According to HSE, Ca2RhPt3 in R-3m has a lowest optical phonon frequency at Γ (imaginary shown as negative) of 76.52 cm^-1.
At the SevenNet-0 (machine-learned potential) level, Cr4FeAl2O in P-3m1 (remark: doubtful: it relaxed to a cell whose proportions differ from the given one's by over 8%) shows a lowest optical phonon frequency at Γ (imaginary shown as negative) of -54.29 cm^-1.
According to PET-OMat-S (machine-learned potential), Ag5In2 in P-1 has a lowest optical phonon frequency at Γ (imaginary shown as negative) of 54.32 cm^-1.
According to PET-MAD-S 1.6 (machine-learned potential), WGaBr6 in F-43m has a lowest optical phonon frequency at Γ (imaginary shown as negative) of -71.47 cm^-1.
According to EAM (force field), FeCo4Pd in P6/mmm has a lowest optical phonon frequency at Γ (imaginary shown as negative) of -80.83 cm^-1.
At the MACE-MPA-0 (machine-learned potential) level, Co2AlSn2 in P-3m1 shows a lowest optical phonon frequency at Γ (imaginary shown as negative) of 113.7 cm^-1.
According to SevenNet-l3i5 (machine-learned potential), HgMnSSe in Cm has a lowest optical phonon frequency at Γ (imaginary shown as negative) of 17.63 cm^-1.
At the PET-OMAD-S (machine-learned potential) level, Ge4Sn2S3Te3 in P3m1 shows a lowest optical phonon frequency at Γ (imaginary shown as negative) of -56.76 cm^-1.